Simulation summary

Task: estimate the r2SCAN with semicore states result for an O atom (bonded to 1 In, 1 Ga and 2 Zn at 1.85 to 2.20 Å) in a-InGaZnO$_4$ at a low density of 4.75 g/cm³ (defect-free, melt-quenched sample 5) (remark: such values missed their lab check; a learned potential made the glass).
Answer: ¹⁷O quadrupole coupling C_Q (eQV_zz/h) -2.80 MHz

Q: What does rev-vdW-DF2 on r2SCAN+rVV10 geometries give for the reaction Si-O + H2O → Si-OH + H-O of one molecule with one Si-O bond in SiO$_2$ in non-crystalline form (one bond selected for low E$_{product}$, r = 1.65 Å, θ(Si–O–Si) = 157°, nearest neighbors of attacked Si: 4 O, of leaving O: 2 Si) (remark: barely checked against measurements; a learned potential made the glass; probably about 0.2 eV too low, to judge by coupled cluster on molecules)?
A: The saddle-point energy (isolated molecule + pristine glass taken as zero) is 0.50 eV and the energy barrier relative to the most stable pre-reaction complex at the bond is 0.41 eV.